Simulation summary

* reduced-density amorphous InGaZnO4 (ρ = 5.24 g cm⁻³), 24 In atoms, sample 5, generated by quenching, no defect introduced: HSE06 on r2SCAN geometries (remark: such values missed their lab check, which had only other elements; a learned potential made the glass) mean size of the quadrupole coupling C_Q of ¹¹⁵In (over all) 230 MHz, mean size of the quadrupole coupling C_Q of ¹¹⁵In (over the 17 bonded to 5 O) 220 MHz, mean size of the quadrupole coupling C_Q of ¹¹⁵In (over the 6 bonded to 6 O) 243 MHz